Calculated properties

Calculations on the gas-phase reaction GeH3Br → GeH2 + HBr with transition-state theory on ωB97M-V (remark: not checked against measurements) yield a log10 of the high-pressure rate constant in s⁻¹ (200 °C) of -10.0, a log10 of the high-pressure rate constant in s⁻¹ (300 °C) of -5.8 and a log10 of the high-pressure rate constant in s⁻¹ (400 °C) of -2.8.